DFT results

Formula	System	Method	Remark	Result
C_O-H complex near the a-Al<sub>2</sub>O<sub>3</sub>/a-InGaZnO<sub>4</sub> interface	0.1 Å into the a-InGaZnO<sub>4</sub> from interface 2	HSE06	one site in one model; one charge is only metastable; the glass itself may hold the carrier; the passivant doesn't stay bonded at the defect; includes a wider rearrangement of the stack; an unsure charge correction; this method missed its lab check	trap energy E<sub>T</sub> − E<sub>V</sub> for the +7/+5 transition, with respect to the a-InGaZnO<sub>4</sub> valence band 2.76 eV
V_O with added H near the a-SiO<sub>2</sub>/a-InGaZnO<sub>4</sub> interface	5.6 Å into the a-SiO<sub>2</sub> from interface 2	r2SCAN	one site in one model; a metastable level in HSE06; the passivant doesn't stay bonded at the defect; its depth differs with its charge; the same calculation in HSE06 missed its lab check	trap energy E<sub>T</sub> − E<sub>V</sub> for the +3/+2 transition, with respect to the a-InGaZnO<sub>4</sub> valence band 1.27 eV; trap energy E<sub>T</sub> − E<sub>V</sub> for the +2/+1 transition, with respect to the a-InGaZnO<sub>4</sub> valence band 0.52 eV
C on O's site with added H near the interface of amorphous HfO2 on amorphous InGaZnO4	1.0 Å into the amorphous InGaZnO4 from interface 2	HISS	one site in one model; one charge is only metastable; the passivant doesn't stay bonded at the defect; includes a wider rearrangement of the stack; an unsure charge correction; the same calculation in HSE06 missed its lab check	trap energy E<sub>T</sub> − E<sub>V</sub> for the +5/+4 transition, with respect to the a-InGaZnO<sub>4</sub> valence band 4.78 eV